Computed values

crystal  symmetry  case  theory  remark  result  experiment
VIr  P21/m  -  PBEsol  -  volumetric mass density 14.97 g/cm3; average distance from each atom to its closest neighbor 2.547 angstrom; unit-cell parameter a 2.712 angstrom; cell length b 4.301 angstrom; length of lattice vector c 4.627 angstrom; conventional unit-cell parameter β 91.72 °  -
zirconium titanium ruthenium nitride ZrTiRu2N4  #47  -  r²SCAN  -  volumetric mass density 7.991 g/cm3; average distance from each atom to its closest neighbor 2.146 angstrom; unit-cell parameter a 3.056 angstrom; cell length b 4.352 angstrom; length of lattice vector c 6.206 angstrom; average nearest-neighbor distance at the 6-coordinate Ru site 2.178 angstrom  -
TaNb2Si3C6  #156  -  r²SCAN  -  volumetric mass density 5.914 g/cm3; average distance from each atom to its closest neighbor 1.962 angstrom; unit-cell parameter a 3.204 angstrom; length of lattice vector c 16.52 angstrom; average nearest-neighbor distance at the 4-coordinate Nb site 2.078 angstrom  -
ordered Mg0.25Zn0.75Te  #215  +1.5% (110) biaxial strain  r²SCAN  -  volumetric mass density 4.986 g/cm3; average distance from each atom to its closest neighbor 2.684 angstrom; distance from magnesium to the closest atom in its first coordination shell 2.774 angstrom; largest Mg–ligand distance in the first coordination shell 2.788 angstrom; (110) out-of-plane strain -1.072 %  -
AuCd2AlS4  I-42m  -  r²SCAN  -  volumetric mass density 5.201 g/cm3; average distance from each atom to its closest neighbor 2.366 angstrom; unit-cell parameter a 5.753 angstrom; length of lattice vector c 11.13 angstrom; average nearest-neighbor distance at the 4-coordinate Au site 2.544 angstrom  -
W4S2TeSe5  #8  -  r2SCAN+rVV10  -  volumetric mass density 8.859 g/cm3; average distance from each atom to its closest neighbor 2.507 angstrom; unit-cell parameter a 27.01 angstrom; cell length b 3.294 angstrom; length of lattice vector c 5.698 angstrom; conventional unit-cell parameter β 102.2 °  -
titanium ruthenium iron germanide TiRuFeGe  #216  +1.5% strain applied along the [001] axis  HSE06  -  volumetric mass density 8.948 g/cm3; average distance from each atom to its closest neighbor 2.557 angstrom; distance from germanium to the closest atom in its first coordination shell 2.557 angstrom; largest Ge–ligand distance in the first coordination shell 2.557 angstrom; avg. transverse strain ε_T -0.378 %  -
A15 Ta3Au  -  +0.5% strain applied along the [001] axis  r²SCAN  -  volumetric mass density 17.32 g/cm3; average distance from each atom to its closest neighbor 2.682 angstrom; distance from gold to the closest atom in its first coordination shell 2.910 angstrom; largest Au–ligand distance in the first coordination shell 2.923 angstrom; avg. transverse strain ε_T -0.110 %  -
BaSr2Ti3O9  P4/mmm  -  HSE06  -  volumetric mass density 5.504 g/cm3; average distance from each atom to its closest neighbor 2.113 angstrom; unit-cell parameter a 3.923 angstrom; length of lattice vector c 11.77 angstrom; average nearest-neighbor distance at the 6-coordinate Ti site 1.961 angstrom  -
BaScAl intermetallic  #129  -  r²SCAN  -  volumetric mass density 3.476 g/cm3; average distance from each atom to its closest neighbor 3.153 angstrom; unit-cell parameter a 5.046 angstrom; length of lattice vector c 7.854 angstrom; average nearest-neighbor distance at the 4-coordinate Al site 2.925 angstrom  -
TlSe3Cl  #160  -  r²SCAN  doubtful: two programs disagree under PBEsol  volumetric mass density 4.878 g/cm3  -
Hf2Co3Al intermetallic  #65  -  r²SCAN  -  volumetric mass density 10.72 g/cm3; average distance from each atom to its closest neighbor 2.619 angstrom; unit-cell parameter a 4.321 angstrom; cell length b 12.94 angstrom; length of lattice vector c 3.107 angstrom; average nearest-neighbor distance at the 8-coordinate Hf site 2.665 angstrom  -
zinc-blende MgSe  #216  +1.6% (001) biaxial strain  r²SCAN  -  volumetric mass density 3.246 g/cm3; average distance from each atom to its closest neighbor 2.580 angstrom; distance from selenium to the closest atom in its first coordination shell 2.580 angstrom; largest Se–ligand distance in the first coordination shell 2.580 angstrom; (001) out-of-plane strain -2.263 %  unstrained MgSe (rock salt, Fm-3m): density = 4.21 g/cm³
Na2HfO3  C2/c  -  r²SCAN  -  volumetric mass density 5.124 g/cm3; average distance from each atom to its closest neighbor 2.079 angstrom; unit-cell parameter a 10.06 angstrom; cell length b 6.635 angstrom; length of lattice vector c 5.864 angstrom; conventional unit-cell parameter β 115.6 °  -
barium ruthenium silver carbide Ba2RuAgC  #123  -  r²SCAN  -  volumetric mass density 6.171 g/cm3; average distance from each atom to its closest neighbor 2.652 angstrom; unit-cell parameter a 5.864 angstrom; length of lattice vector c 3.878 angstrom; average nearest-neighbor distance at the 2-coordinate Ru site 1.939 angstrom  -
cadmium tin telluride Cd4SnTe5  #139  -  r²SCAN  -  volumetric mass density 6.949 g/cm3; average distance from each atom to its closest neighbor 3.030 angstrom; unit-cell parameter a 4.332 angstrom; length of lattice vector c 30.72 angstrom; average nearest-neighbor distance at the 6-coordinate Te site 3.066 angstrom  -